Computed values

Q: What does GAM give for triclinic ZnCu₂Al₂Te₆ (space group P1) (remark: doubtful: it includes the strain energy of another functional's geometry)?
A: The ΔH_mix relative to Zn₃Al₂Te₆ (R3) and Cu₃Al₂Te₆ (R3) is 11.8 meV/atom.